Formula & Space group & Functional & Quasiparticle weight at valence top & Quasiparticle weight at conduction bottom \\
\hline
F6 Mg1 W1 & R-3 & GW (G₀W₀@r2SCAN) & 0.73 & 0.71 \\